DFT results

Ge₄Te₉ (Pca2₁); r2SCAN+rVV10; mh* along b 0.56 m₀; hole effective mass along the a axis 1.9 m₀; hole effective mass along the c axis 2.5 m₀
C₂₃H₄₀N₂O₅ (P1); r2SCAN+rVV10; hole effective mass along the a axis 9.2 m₀